Computed values

Task: estimate the PBEsol result for V substituting for Cr in TaWCr2 (Fm-3m) (1 in 16).
Answer: electronic DOS in a window of about ±0.4 eV centered on the Fermi energy 0.621 states/eV per atom